DFT results

- Ruddlesden–Popper O7Sr3V2: r2SCAN+U+rVV10 volumetric mass density 5.29 g cm⁻³, energy above the lowest-energy combination of other phases 1 meV/atom